{"formula": "rubidium hexachlorohafnate", "sg": "P3̄m1, no. 164", "xc": "r2SCAN-L", "average volume per atom [Å^3/atom]": 28}
{"formula": "cesium potassium niobium oxide CsKNb₂O₆", "sg": "R3m, no. 160", "xc": "HSE06", "average volume per atom [Å^3/atom]": 14}
{"formula": "ScTiZr6Cu4", "sg": "I4mm", "xc": "PET-MAD-S 1.6 (machine-learned potential)", "average volume per atom [Å^3/atom]": 19}
{"formula": "thorium nitride fluoride", "sg": "R3̄m, no. 166", "case": "+2.25% biaxial strain in the (0001) plane", "xc": "r2SCAN", "average volume per atom [Å^3/atom]": 16}
{"formula": "B₂NP", "sg": "R3m, no. 160", "case": "+1.5% biaxial strain in the (0001) plane", "xc": "GFN1-xTB (tight binding)", "average volume per atom [Å^3/atom]": 9}
{"formula": "AcSCl", "sg": "F-43m", "xc": "PBEsol", "average volume per atom [Å^3/atom]": 28}
{"formula": "niobium palladium silicide NbPdSi", "sg": "Pnma, no. 62", "xc": "PET-OMAD-S (machine-learned potential)", "average volume per atom [Å^3/atom]": 15}
{"formula": "calcium cadmium antimonide Ca₃Cd₂Sb₄", "sg": "C2/m, no. 12", "xc": "PET-OMat-S (machine-learned potential)", "average volume per atom [Å^3/atom]": 29}